Compound  Case  Functional  Remark  Result
(Mg, La) co-substituted perovskite SrTiO3 (1 Mg on Ti sites and 2 La on Sr sites per 4 formula units)  relaxed to zero stress, lowest-energy configuration sampled, SG P1  HSE06 on r²SCAN+rVV10 geometries  not checked against measurements  calculated bandgap energy 3.65 eV
heterostructure of monolayer HfSe2 on polar monolayer CuInP2Se6  √3×√3-on-1×1 heterostructure, rotation angle θ = 30°, misfit strain in the polar layer, which is polarized away from the HfSe2 on its Cu-free side  r²SCAN+rVV10  not checked against measurements  calculated bandgap energy 0.93 eV
rutile-type TiO2 with 1 Zn and 2 Sb substituted on the Ti sublattice per 8-formula-unit cell  most stable configuration found, fully relaxed cell, orthorhombic Imm2  DFT-PBEsol  not checked against measurements; its symmetry isn't settled; one mode may be slightly unstable  calculated bandgap energy 1.94 eV
antipolar orthorhombic (Pbca) HfO2 with Al on 12.5% of the cation sites and compensating vacancies on 3.12% of the O sites, with the dopants filling adjacent cation planes in turn, normal to the polar phase's b axis  supercell of Hf28Al4O62, σij = 0 for all components  r²SCAN+rVV10  not checked against measurements  calculated bandgap energy (counting any defect levels) 4.48 eV